Simulation summary

magnesium telluromolybdate (P21212, No. 18), interstitial O by r2SCAN+rVV10 with HSE06 band edges → ε(+2/+1) − Ev 0.80 eV, Ec − ε(+2/+1) 3.39 eV, ε(+1/0) − Ev 1.06 eV, Ec − ε(+1/0) 3.13 eV, ε(0/-2) − Ev 2.34 eV, Ec − ε(0/-2) 1.85 eV
magnesium tin nitride (Pna21, No. 33), H interstitial defect by HSE06 → ε(+1/0) − Ev 2.24 eV, Ec − ε(+1/0) 0.03 eV
rhombohedral Bi2Se3 (R-3m), Mg on Bi's site by HSE06 → ε(0/-1) − Ev 0.00 eV, Ec − ε(0/-1) 0.79 eV
indium arsenide, Na interstitial defect by r2SCAN+rVV10 with HSE06 band edges → ε(+1/0) − Ev 0.42 eV, Ec − ε(+1/0) 0.00 eV
Na2PdO2 (Immm) by r2SCAN with HSE06 band edges → p-type Fermi-level pinning energy relative to the valence band maximum -1.11 eV, depth of the n-type pinning level below EC 0.76 eV
ScCu4In (F-43m, No. 216), (111) slab, outermost layer Sc, subsurface Cu by r2SCAN → WF 3.46 eV
barite-type barium tetrafluoroberyllate, (210) slab, outermost layer F, subsurface F and BaBeF, from the bulk band edges by r2SCAN → IP 9.48 eV
Pd2CrO6 (P-1, No. 2), (01-1) slab, outermost layer 3 O, subsurface Pd2Cr, from the bulk band edges by r2SCAN+rVV10 → IP 7.75 eV